VNi2Al3 [P4/mmm] by DFT (r2SCAN) => volume 12.7 Å^3/atom
Mn₂WAl [#123] by DFT (r2SCAN) => volume 13.6 Å^3/atom
C₁₂H₁₈Br₂ [#14] by r2SCAN+rVV10 => volume 9.0 Å^3/atom
Au₂ScO₄ [#15] by DFT (r2SCAN) => volume 11.9 Å^3/atom